| crystal | case | method | remark | isotropic ²⁹Si hyperfine coupling a [MHz] | axial ²⁹Si hyperfine coupling b (A∥ = a + 2b) [MHz] |
|---|---|---|---|---|---|
| diamond cubic Si | Ruᵢ, charge 0, spin 1, about Td symmetry, nucleus: Si with 4 Si at 2.36 Å, 6.08 Å from the atom with the most spin, mean of 24 alike | DD-PBE0 on HSE06 geometries | the isotropic part lacks core polarization | -1.11 | -0.35 |
| 4H-CSi | Va_C, 4H polytype, charge -1, spin 1/2, on the quasi-cubic site of C, about Cs symmetry, nucleus: Si with 3 C at 1.88 to 1.93 Å, with the most spin, mean of 2 alike | DD-PBE0 on HSE06 geometries | the isotropic part lacks core polarization | -279 | -27.6 |